Simulation summary

r²SCAN+rVV10 run on La6SiP2Se3 (space group C2/m), (11-2) surface, ending in La6SiP2Se3 over La6SiP2Se3 finished: tensile surface stress averaged over directions = 1.0 N/m